La2Pd4InGa3 (P-4m2) by r²SCAN => unscreened Drude plasma frequency ħω_p 4.45 eV, minimum unscreened ħω_p over polarizations 3.23 eV, lowest plasmon energy 12.10 eV, negative of the ratio of the real to the imaginary part of the permittivity at 633 nm 0.75, solar absorptance of an opaque sample 34 %, VLT (10 nm film) 39 %
Zr3Se4 (Cmmm) by r²SCAN => unscreened Drude plasma frequency ħω_p 4.55 eV, minimum unscreened ħω_p over polarizations 4.06 eV, lowest plasmon energy 19.43 eV, negative of the ratio of the real to the imaginary part of the permittivity at 633 nm 0.92, solar absorptance of an opaque sample 44 %, VLT (10 nm film) 67 %
CaNiRhGe2 (I-4m2) by r²SCAN => unscreened Drude plasma frequency ħω_p 4.34 eV, minimum unscreened ħω_p over polarizations 4.19 eV, lowest plasmon energy 15.65 eV, negative of the ratio of the real to the imaginary part of the permittivity at 633 nm 0.18, solar absorptance of an opaque sample 44 %, VLT (10 nm film) 38 %
Ca1 Si3 (I4/mmm) by r²SCAN => unscreened Drude plasma frequency ħω_p 4.58 eV, minimum unscreened ħω_p over polarizations 2.94 eV, lowest plasmon energy 15.61 eV, negative of the ratio of the real to the imaginary part of the permittivity at 633 nm 0.16, solar absorptance of an opaque sample 37 %, VLT (10 nm film) 22 %
Cu4 Y1 Zn8 (I4/mmm) by r²SCAN => unscreened Drude plasma frequency ħω_p 5.07 eV, minimum unscreened ħω_p over polarizations 4.92 eV, lowest plasmon energy 12.98 eV, negative of the ratio of the real to the imaginary part of the permittivity at 633 nm 0.86, solar absorptance of an opaque sample 28 %, VLT (10 nm film) 30 %
Al3 Co1 Zr2 (P63/mmc) by r²SCAN => unscreened Drude plasma frequency ħω_p 2.76 eV, minimum unscreened ħω_p over polarizations 2.59 eV, lowest plasmon energy 17.20 eV, solar absorptance of an opaque sample 44 %, VLT (10 nm film) 21 %, hyperbolic spectral bandwidth Δ(ħω) 0.00 eV
Ba1 Ga5 Pd2 (Immm) by r²SCAN => unscreened Drude plasma frequency ħω_p 4.92 eV, minimum unscreened ħω_p over polarizations 4.08 eV, lowest plasmon energy 12.47 eV, negative of the ratio of the real to the imaginary part of the permittivity at 633 nm 0.51, solar absorptance of an opaque sample 33 %, VLT (10 nm film) 24 %
Al2 Au1 Ti3 (P4/mmm) by r²SCAN => unscreened Drude plasma frequency ħω_p 3.92 eV, minimum unscreened ħω_p over polarizations 2.44 eV, lowest plasmon energy 14.56 eV, solar absorptance of an opaque sample 42 %, VLT (10 nm film) 25 %, hyperbolic spectral bandwidth Δ(ħω) 0.00 eV
NbPdAu2 (P4/mmm) by r²SCAN => unscreened Drude plasma frequency ħω_p 5.81 eV, minimum unscreened ħω_p over polarizations 5.10 eV, lowest plasmon energy 11.34 eV, negative of the ratio of the real to the imaginary part of the permittivity at 633 nm 0.53, solar absorptance of an opaque sample 33 %, VLT (10 nm film) 23 %
N1 Pt1 Ti3 (Imma) by r²SCAN => unscreened Drude plasma frequency ħω_p 2.35 eV, minimum unscreened ħω_p over polarizations 1.95 eV, lowest plasmon energy 13.69 eV, solar absorptance of an opaque sample 46 %, VLT (10 nm film) 26 %, hyperbolic spectral bandwidth Δ(ħω) 0.00 eV
Cu1 Ir1 Mg2 (Fm-3m) by r²SCAN => unscreened Drude plasma frequency ħω_p 6.34 eV, lowest plasmon energy 15.06 eV, negative of the ratio of the real to the imaginary part of the permittivity at 633 nm 0.84, solar absorptance of an opaque sample 28 %, VLT (10 nm film) 32 %, average interband ε₂ between 800 and 2500 nm 38
Cu1 Ga3 Pt2 (R-3c) by r²SCAN => unscreened Drude plasma frequency ħω_p 6.12 eV, minimum unscreened ħω_p over polarizations 4.50 eV, lowest plasmon energy 14.83 eV, negative of the ratio of the real to the imaginary part of the permittivity at 633 nm 0.88, solar absorptance of an opaque sample 33 %, VLT (10 nm film) 35 %
Hf2 Ir1 Rh1 (Cmcm) by r²SCAN => unscreened Drude plasma frequency ħω_p 3.67 eV, minimum unscreened ħω_p over polarizations 1.86 eV, lowest plasmon energy 13.03 eV, solar absorptance of an opaque sample 45 %, VLT (10 nm film) 25 %, hyperbolic spectral bandwidth Δ(ħω) 0.00 eV
Bi2 In1 (P21/m) by r2SCAN+rVV10 => unscreened Drude plasma frequency ħω_p 4.42 eV, minimum unscreened ħω_p over polarizations 3.26 eV, lowest plasmon energy 12.02 eV, negative of the ratio of the real to the imaginary part of the permittivity at 633 nm 0.25, solar absorptance of an opaque sample 33 %, VLT (10 nm film) 16 %
Ag3 Al6 Zn2 (R-3m) by r²SCAN => unscreened Drude plasma frequency ħω_p 7.25 eV, minimum unscreened ħω_p over polarizations 5.78 eV, lowest plasmon energy 13.33 eV, negative of the ratio of the real to the imaginary part of the permittivity at 633 nm 1.4, solar absorptance of an opaque sample 16 %, VLT (10 nm film) 13 %
Au2 Pd1 Sn4 (C2/m) by r²SCAN => unscreened Drude plasma frequency ħω_p 6.18 eV, minimum unscreened ħω_p over polarizations 4.75 eV, lowest plasmon energy 13.07 eV, negative of the ratio of the real to the imaginary part of the permittivity at 633 nm 0.55, solar absorptance of an opaque sample 26 %, VLT (10 nm film) 16 %
Gd5 Mg3 (P4/mmm) by r²SCAN => unscreened Drude plasma frequency ħω_p 2.88 eV, minimum unscreened ħω_p over polarizations 1.23 eV, lowest plasmon energy 11.66 eV, negative of the ratio of the real to the imaginary part of the permittivity at 633 nm 0.12, solar absorptance of an opaque sample 44 %, VLT (10 nm film) 28 %
Rh1 Sb1 Sn1 (P21/c) by r²SCAN => unscreened Drude plasma frequency ħω_p 3.09 eV, minimum unscreened ħω_p over polarizations 2.72 eV, lowest plasmon energy 16.07 eV, solar absorptance of an opaque sample 51 %, VLT (10 nm film) 19 %, hyperbolic spectral bandwidth Δ(ħω) 0.00 eV
BaRuRhGe2 (I-4m2) by r²SCAN => unscreened Drude plasma frequency ħω_p 3.49 eV, minimum unscreened ħω_p over polarizations 3.01 eV, lowest plasmon energy 12.35 eV, solar absorptance of an opaque sample 53 %, VLT (10 nm film) 31 %, hyperbolic spectral bandwidth Δ(ħω) 0.00 eV
Ge2 Hf1 Zn1 (P4/nmm) by r²SCAN => unscreened Drude plasma frequency ħω_p 3.10 eV, minimum unscreened ħω_p over polarizations 1.85 eV, lowest plasmon energy 18.52 eV, solar absorptance of an opaque sample 42 %, VLT (10 nm film) 19 %, hyperbolic spectral bandwidth Δ(ħω) 0.00 eV
Ag1 Al2 Au1 Ca1 (Imm2) by r²SCAN => unscreened Drude plasma frequency ħω_p 6.31 eV, minimum unscreened ħω_p over polarizations 5.47 eV, lowest plasmon energy 11.39 eV, negative of the ratio of the real to the imaginary part of the permittivity at 633 nm 0.92, solar absorptance of an opaque sample 30 %, VLT (10 nm film) 34 %
Cu2 Ni1 Pd1 Sc4 (R-3m) by r²SCAN => unscreened Drude plasma frequency ħω_p 5.45 eV, minimum unscreened ħω_p over polarizations 5.35 eV, lowest plasmon energy 12.91 eV, negative of the ratio of the real to the imaginary part of the permittivity at 633 nm 0.31, solar absorptance of an opaque sample 40 %, VLT (10 nm film) 51 %
Ir1 Sc6 Sn2 (P-62m) by r²SCAN => unscreened Drude plasma frequency ħω_p 2.40 eV, minimum unscreened ħω_p over polarizations 1.61 eV, lowest plasmon energy 14.05 eV, solar absorptance of an opaque sample 51 %, VLT (10 nm film) 35 %, hyperbolic spectral bandwidth Δ(ħω) 0.00 eV
Co1 Nb1 (Pnma) by r²SCAN => unscreened Drude plasma frequency ħω_p 2.11 eV, minimum unscreened ħω_p over polarizations 1.75 eV, lowest plasmon energy 17.28 eV, solar absorptance of an opaque sample 39 %, VLT (10 nm film) 13 %, hyperbolic spectral bandwidth Δ(ħω) 0.00 eV
Nb1 Rh3 Zn2 (P4/mmm) by r²SCAN => unscreened Drude plasma frequency ħω_p 3.17 eV, lowest plasmon energy 13.27 eV, solar absorptance of an opaque sample 44 %, VLT (10 nm film) 22 %, hyperbolic spectral bandwidth Δ(ħω) 0.00 eV, average interband ε₂ between 800 and 2500 nm 40
YScInGa (F-43m) by r²SCAN => unscreened Drude plasma frequency ħω_p 3.86 eV, lowest plasmon energy 13.29 eV, negative of the ratio of the real to the imaginary part of the permittivity at 633 nm 0.04, solar absorptance of an opaque sample 41 %, VLT (10 nm film) 18 %, average interband ε₂ between 800 and 2500 nm 31
Mg1 Mn1 Ru2 (P4/mmm) by r²SCAN => unscreened Drude plasma frequency ħω_p 5.16 eV, minimum unscreened ħω_p over polarizations 3.10 eV, lowest plasmon energy 14.82 eV, negative of the ratio of the real to the imaginary part of the permittivity at 633 nm 0.06, solar absorptance of an opaque sample 35 %, VLT (10 nm film) 15 %
B4 Cr1 (Immm) by r²SCAN => unscreened Drude plasma frequency ħω_p 2.53 eV, minimum unscreened ħω_p over polarizations 1.43 eV, solar absorptance of an opaque sample 53 %, VLT (10 nm film) 24 %, hyperbolic spectral bandwidth Δ(ħω) 0.00 eV, average interband ε₂ between 800 and 2500 nm 17
Al2 Cu4 Mn1 Sc1 (P4/mmm) by r²SCAN => unscreened Drude plasma frequency ħω_p 4.83 eV, minimum unscreened ħω_p over polarizations 4.39 eV, lowest plasmon energy 14.73 eV, negative of the ratio of the real to the imaginary part of the permittivity at 633 nm 0.51, solar absorptance of an opaque sample 42 %, VLT (10 nm film) 37 %
SnBi (Fmmm) by r2SCAN+rVV10 => unscreened Drude plasma frequency ħω_p 7.62 eV, minimum unscreened ħω_p over polarizations 6.31 eV, lowest plasmon energy 13.93 eV, negative of the ratio of the real to the imaginary part of the permittivity at 633 nm 1.3, solar absorptance of an opaque sample 19 %, VLT (10 nm film) 21 %
Sr3ScHf2As6 (C2/m) by r2SCAN+rVV10 => unscreened Drude plasma frequency ħω_p 2.62 eV, minimum unscreened ħω_p over polarizations 2.01 eV, lowest plasmon energy 15.25 eV, solar absorptance of an opaque sample 62 %, VLT (10 nm film) 38 %, hyperbolic spectral bandwidth Δ(ħω) 0.00 eV
TeSe (I4/mmm) by r2SCAN+rVV10 => unscreened Drude plasma frequency ħω_p 9.01 eV, minimum unscreened ħω_p over polarizations 1.63 eV, lowest plasmon energy 6.15 eV, negative of the ratio of the real to the imaginary part of the permittivity at 633 nm 2.2, solar absorptance of an opaque sample 12 %, VLT (10 nm film) 18 %